DFT results

At the DFT-r2SCAN level, YSc3(BO3)4 (R32) shows a gap slope with pressure of 27.0 meV/GPa, a calculated gap slope with log volume of -4.30 eV, a calculated least direct gap slope with log volume of -5.40 eV and a hydrostatic bulk modulus of 159 GPa.

At the DFT-r2SCAN level, La3Y2Co2 (C2/m) shows a mean Bader basin volume (La) of 29.5 Å³, a mean Bader basin volume (Y) of 24.8 Å³ and a mean Bader basin volume (Co) of 29.4 Å³.